Calculated properties

With ωB97X-D3(BJ), we obtain for the reactant complex of the gas-phase abstraction Ru(cymene)(tmm) + H → Ru(cyclo[C(CH(CH3)2)CHCHC(CH2)CHCH])(tmm) + H2 (doublet; cymene: p-cymene, tmm: trimethylenemethane) a distance between the C and H atoms whose bond is broken in the reaction of 1.10 Å, a C–H Mayer BO (bond cleaved in the reaction) of 0.96, a hydrogen–hydrogen distance for the bond formed by the reaction of 5.30 Å and a MBO(H–H) for the bond made in the reaction of 0.00.

With ωB97M-V//ωB97X-D3(BJ), we obtain for F⁻ formation from gaseous SnF2(NH2) by electron-induced ion-pair dissociation, leaving SnF(NH2)⁺ (remark: not checked against measurements) a thermochemical threshold at 0 K of 8.64 eV.